First-principles data

1. YPdZn in Pnma, r2SCAN structure, axes b < a < c: HSE Sharvin conductance per unit area through the (111) plane 0.556 ×10¹⁵ S/m²
2. amorphous InGaZnO_x (In/Ga/Zn molar ratio 5/1/3), Zn atom (bonded to 3 O and 1 H; to 4 O without the defect; 1.77 Å from the defect) at an O vacancy holding one H (charge +1; as H on metal; the missing O was bonded to 1 Ga and 2 Zn; nearest metals Ga at 1.9 Å, Zn at 2.0 Å, Zn at 2.3 Å, In at 3.0 Å and Ga at 3.4 Å): r²SCAN (remark: not checked against measurements; a learned potential made the glass; without the cell's charged background, about 0.2 eV higher per unit of positive charge; with the core hole its sign may differ) initial-state Zn 1s core-level binding energy shift relative to the Zn average in the defect-free film 0.80 eV, initial-state chemical shift of the Zn 1s XPS binding energy from the same atom's defect-free value 0.93 eV
3. the gas-phase dissociative ionization e⁻ + SeMe(SiH3) → Se(SiH3) + CH3⁺ + 2 e⁻: ωB97M-V//ωB97X-D3(BJ) (remark: not checked against measurements) thermochemical threshold at 0 K 12.35 eV
4. reaction SiN(C(CH3)(NCH3))(CH3)* → Me-amd* + Si* on Si-terminated MnP-type RhSi(011) (axes b < a < c), Me-amd: N,N'-dimethylacetamidinate: RPBE//rev-vdW-DF2 (remark: not checked against measurements) energy of reaction with all species adsorbed separately 0.19 eV